Simulation summary

We ran r2SCAN on a-Se₅₈Ge₂₃As₁₉ (remark: a learned potential made the glass) and found that its zero-frequency dielectric constant is 12.3.